First-principles data

crystal, symmetry, system, method, remark, result
LiAlSe2, Pna21, "(010) surface, 8.3 Å film", GGA-PBEsol, -, electron affinity (EA) 3.35 eV
Fr₂NaInF₆(110) surface, Fm3̄m, 6.4 Å slab, HISS, -, theoretical electronic band gap 7.76 eV
Sc₅Ru₄In(101) surface, P4/mmm, 6.3 Å slab, HISS, -, work function 3.55 eV
In₆GaP₇, R3, -, GGA-PBEsol, -, theoretical largest eigenvalue gap in the neighborhood of the Fermi level 0.700 eV; theoretical gap between the highest occupied and lowest unoccupied levels 0.700 eV
InGa₃PSb₃, Amm2, "antimony-site selenium (next to 3 Ga and 1 In), on 1 of 12 sublattice sites", r²SCAN, -, theoretical gap between the highest occupied and lowest unoccupied levels 0.000 eV
YbPt₂B, P6₂22, -, HISS, -, DOS within ~0.4 eV of EF 0.403 states/eV per atom
Ag₂Al(001) surface, C2/c, 6.9 Å slab, MGGAC, -, work function 4.75 eV
Zr3V2C5, R-3m, -, mBEEF, -, DOS within ~0.4 eV of EF 0.347 states/eV per atom
HfCuZn, P-62m, "(10-10) surface, 17.5 Å film", HSE, -, theoretical electronic band gap 0.00 eV
MgTi₂Pd₉, P4/mmm, "neutral palladium vacancy (site 3 of 4), 48 atoms per supercell, pure elements as reference", rev-vdW-DF2, doubtful: it includes the strain energy of another functional's geometry, ΔEf 1.86 eV
Zr₅MnSb₂(100) surface, I4/mcm, 11.0 Å slab, r²SCAN, -, magnetic moment 0.18 μ_B/atom
YRhF₆, R3̄, "rhodium-site lead, on 1 of 4 sublattice sites", r²SCAN, -, total spin magnetic moment of the cell 1 Bohr magnetons; largest atomic spin magnetic moment 0.256 Bohr magnetons